migration of atomic nitrogen out toward the stepped (321) face of molybdenum (6 N adatoms per cell (10.8 nm⁻²), the most weakly bound one resurfacing from its preferred site at most 2.15 Å deep to its preferred surface site while the rest remain adsorbed) was studied in BEEF-vdW + harmonic transition-state theory on rescaled rev-vdW-DF2 geometries and vibrations (remark: not checked against measurements; metastable, as a structure with another adatom moved lies lower; a whole plane shifted sideways, so it may depend on the slab's size), where its log10 of the rate constant in s⁻¹ (200 °C) equals -0.1, its log10 of the rate constant in s⁻¹ (300 °C) equals 2.2 and its log10 of the rate constant in s⁻¹ (400 °C) equals 3.9. Within r2SCAN molecular dynamics, one impact of a neutral 75 eV Ar atom on pristine W(110) (at normal incidence, aiming point 0.1 Å from the center of the largest gap between surface atoms, line of incidence 1.57 and 1.73 Å from two surface W atoms, substrate at 0 K, depths relative to the highest substrate atom, positive into the substrate) (remark: one trajectory, not a mean) is found to have a kinetic energy of the projectile (at 22.2 fs) of 45.47 eV, a kinetic energy of the projectile (at 26.7 fs) of 41.72 eV, a kinetic energy of the projectile (at 31.5 fs) of 7.11 eV, a kinetic energy of the projectile (at 74.8 fs) of 3.58 eV, a kinetic energy of the projectile (at 183.5 fs) of 3.07 eV and a kinetic energy of the projectile (at 248.4 fs) of 3.68 eV.